Simulation summary

## polar orthorhombic (Pca21) Hf0.5Zr0.5O2 with Fe on 12.5% of the cation sites and compensating vacancies on 3.12% of the O sites, stress-free, one quasi-random Hf14Zr14Fe4O62 cell
r²SCAN+rVV10 results
average effective coordination number of Fe: 5.1
mean bond distance of Fe to its bonded neighbours: 2.002 Å
average effective coordination number of Hf: 6.5
mean bond distance of Hf to its bonded neighbours: 2.120 Å
average effective coordination number of Zr: 6.5
mean bond distance of Zr to its bonded neighbours: 2.133 Å